DFT results

Crystal & Symmetry & System & Theory & Result \\
\hline
HgCd3Te4(010) surface & Cm & film 11.5 angstroms in thickness & GGA-PBEsol & mean nearest-neighbour distance 2.778 Å; film thickness measured between the outermost atomic centers 9.619 Å; shortest interatomic distance 2.742 Å \\
Ni3Te2(010) surface & P2_1/m & film 11.5 angstroms in thickness & GGA-PBE & mean nearest-neighbour distance 2.478 Å; film thickness measured between the outermost atomic centers 9.995 Å; shortest interatomic distance 2.406 Å \\
niobium diselenide & P6_3/mmc & freestanding sheet, 3-layer & PBE+D3(BJ) & mean nearest-neighbour distance 2.592 Å; thickness d from the bottommost to the topmost atom 15.54 Å; average interlayer spacing 6.077 Å \\
stannous fluoride(001) surface & P4_12_12 & film 6.4 angstroms in thickness & GGA-PBE & mean nearest-neighbour distance 2.169 Å; film thickness measured between the outermost atomic centers 3.922 Å; shortest interatomic distance 2.110 Å \\
HfWCN & P3m1 & (11-20) surface, 4.5 Å film & GGA-PBEsol & mean nearest-neighbour distance 2.073 Å; film thickness measured between the outermost atomic centers 3.028 Å; shortest interatomic distance 2.007 Å \\
Sc2YN3(010) surface & Immm & film 7.0 angstroms in thickness & GGA-PBE & mean nearest-neighbour distance 2.260 Å; film thickness measured between the outermost atomic centers 4.662 Å; shortest interatomic distance 2.225 Å \\
WGeSi & - & (100) film, about 8 Å thick, with V for the outermost Ge & GGA-PBEsol & mean nearest-neighbour distance 2.572 Å; thickness d from the bottommost to the topmost atom 6.540 Å; nearest-neighbour distance from a substitution site to the rest of the slab 2.598 Å \\
ZnCd3S2Se2(010) surface & Cm & film 10.4 angstroms in thickness & GGA-PBE & mean nearest-neighbour distance 2.465 Å; film thickness measured between the outermost atomic centers 8.930 Å; shortest interatomic distance 2.310 Å \\
Mg2CdO3 & C2/m & (100) surface, 13.2 Å film & GGA-PBEsol & mean nearest-neighbour distance 2.122 Å; film thickness measured between the outermost atomic centers 11.16 Å; shortest interatomic distance 2.020 Å \\
BiCdO2Br(010) surface & P2_1/m & film 8.4 angstroms in thickness & GGA-PBEsol & mean nearest-neighbour distance 2.240 Å; film thickness measured between the outermost atomic centers 6.613 Å; shortest interatomic distance 2.078 Å \\
SnMoSi(0001) surface & P3_212 & film 9.3 angstroms in thickness & GGA-PBEsol & mean nearest-neighbour distance 2.557 Å; film thickness measured between the outermost atomic centers 7.663 Å; shortest interatomic distance 2.450 Å \\
monoclinic GaInO3(001) surface & - & film 17.7 angstroms in thickness & GGA-PBEsol & mean nearest-neighbour distance 1.897 Å; film thickness measured between the outermost atomic centers 16.69 Å; shortest interatomic distance 1.815 Å \\
AgSr2O4(001) surface & I4/mmm & film 18.7 angstroms in thickness & GGA-PBE & mean nearest-neighbour distance 2.179 Å; film thickness measured between the outermost atomic centers 16.62 Å; shortest interatomic distance 2.049 Å \\
WMo2 & Cmmm & (010) surface, 20.0 Å film & GGA-PBEsol & mean nearest-neighbour distance 2.683 Å; film thickness measured between the outermost atomic centers 17.62 Å; shortest interatomic distance 2.633 Å \\
GaInTe2(11-20) surface & R-3m & film 4.3 angstroms in thickness & GGA-PBE & mean nearest-neighbour distance 2.898 Å; film thickness measured between the outermost atomic centers 2.876 Å; shortest interatomic distance 2.857 Å \\
NiRuGeSi(001) surface & P2_1/m & film 19.4 angstroms in thickness & GGA-PBE & mean nearest-neighbour distance 2.361 Å; film thickness measured between the outermost atomic centers 18.41 Å; shortest interatomic distance 2.275 Å \\
SnGeSSe & Pm & sheet, 2 layers & rev-vdW-DF2 & mean nearest-neighbour distance 2.554 Å; thickness d from the bottommost to the topmost atom 8.145 Å; average interlayer spacing 5.404 Å \\
Mg2Ba & - & (10-10)-oriented slab, ca. 11 Å thick, outermost magnesium exchanged for sodium & GGA-PBEsol & mean nearest-neighbour distance 3.319 Å; thickness d from the bottommost to the topmost atom 10.03 Å; nearest-neighbour distance from a substitution site to the rest of the slab 3.391 Å \\
SnSi5C2(010) surface & Cm & film 7.1 angstroms in thickness & GGA-PBE & mean nearest-neighbour distance 2.013 Å; film thickness measured between the outermost atomic centers 6.642 Å; shortest interatomic distance 1.810 Å \\
rock-salt SnAs & Fm-3m & (110) surface, 8.1 Å film & GGA-PBEsol & mean nearest-neighbour distance 2.721 Å; film thickness measured between the outermost atomic centers 6.859 Å; shortest interatomic distance 2.709 Å \\
CrSi2-type tantalum digermanide(0001) surface & - & film 11.4 angstroms in thickness & GGA-PBE & mean nearest-neighbour distance 2.617 Å; film thickness measured between the outermost atomic centers 9.522 Å; shortest interatomic distance 2.566 Å \\
MoPt2-type Pt2V(010) surface & - & film 3.8 angstroms in thickness & GGA-PBE & mean nearest-neighbour distance 2.573 Å; film thickness measured between the outermost atomic centers 2.445 Å; shortest interatomic distance 2.573 Å \\
CoPd & P-6m2 & (11-20) surface, 5.3 Å film & GGA-PBEsol & mean nearest-neighbour distance 2.397 Å; film thickness measured between the outermost atomic centers 4.106 Å; shortest interatomic distance 2.294 Å \\
NiCoIrSi6(100) surface & I4mm & film 3.9 angstroms in thickness & GGA-PBE & mean nearest-neighbour distance 2.320 Å; film thickness measured between the outermost atomic centers 2.942 Å; shortest interatomic distance 2.274 Å \\